Calculated properties

crystal & space group & theory & formation energy [eV/atom] \\
\hline
ZrIr$_{3}$B$_{4}$ & No. 176 & r²SCAN & -0.57 \\
U2PH2Se & P-3m1 & r²SCAN & -1.14 \\
Y$_{2}$MgAg$_{6}$ & No. 12 & r²SCAN & -0.20 \\
BaLaNi2Sb2 & P-3m1 & r2SCAN+rVV10 & -0.85 \\